Calculated properties

HSE06 run on monoclinic strontium gallium nitride Sr3Ga2N4 (C2/c) finished: net magnetization = 0.00 μB per atom
HSE06+D3 run on SrCaAl2Si2N6 (P1) finished: net magnetization = 0.00 μB per atom
r2SCAN+rVV10 run on monoclinic rubidium zinc bromide RbZnBr3 (C2/c) finished: net magnetization = 0.00 μB per atom
r2SCAN+rVV10 run on rhombohedral Yb-Au-Sn compound Yb2Au3Sn2 (R-3m) finished: net magnetization = 0.00 μB per atom
r2SCAN+rVV10 run on cubic nickel indium antimonide NiInSb (F-43m) finished: net magnetization = 0.00 μB per atom
r2SCAN+rVV10 run on α-GaPO4 (P3121) finished: net magnetization = 0.00 μB per atom
r2SCAN run on rhombohedral barium bismuth vanadium oxide Ba24Bi15VO64 (R3m) finished: net magnetization = 0.00 μB per atom
r2SCAN+rVV10 run on Ca4Sn2O (I41/amd) finished: net magnetization = 0.00 μB per atom